Simulation summary

When P-3m1 Zr5Te6(10-10) on R-3m NaYS2(0001) is calculated with r2SCAN+rVV10, the shortest distance across is 3.19 Å and the interface dipole is 1.18 eV. When TiAl3 (001)/PbS (100) is calculated with r2SCAN+rVV10, the shortest distance across is 2.38 Å and the interface dipole is 0.372 eV.